According to LDA on r²SCAN+rVV10 geometries, a vacuum-separated ZrO2 (001) slab containing 6 cation planes and constructed from the non-centrosymmetric orthorhombic structure (space group Pca2_1) (polar c axis, 1×2 cell, 2 OH⁻ on the P+ face and 2 H⁺ on the P− face, 2 In_Zr + 1 V_O per 53 Å² cell, In in the outermost cation layer of the P− face) (remark: the same calculation in r2SCAN+rVV10 missed its lab check; includes a rearrangement of a face with the dopants in the middle) has an In segregation energy relative to the film center, negative when favorable of -0.525 eV per In. At the PBEsol on r²SCAN+rVV10 geometries level, a free-standing (110) film of 6 cation layers cut from rutile (P42/mnm) SnO2 (2×1 cell, bare, doped with 2 In for Sn and 1 O vacancy per 43 Å² cell, dopants in the outermost cation layer) (remark: the same calculation in r2SCAN+rVV10 missed its lab check) shows an In segregation energy relative to the film center, negative when favorable of -1.038 eV per In.